| Compound | System | Theory | Remark | Charge state with the lowest formation energy at every Fermi level in the GaAs gap [e] |
|---|---|---|---|---|
| As dangling bond (backed by three Ga) near the interface of HfO2 on GaAs(110) | interface 1 (upper (110) face of GaAs under HfO2), 0.9 Å into GaAs | TASK | one site in one model; shallow levels aren't counted | -1 |